{"compound": "Pb2Si3Ge", "space_group": "P-6m2", "method": "PBEsol", "remark": "doubtful: it includes the strain energy of another functional's geometry", "ΔH_mix relative to PbGe₂ (P6̄m2) and PbSi₂ (P6̄m2) [meV per atom]": 15.23}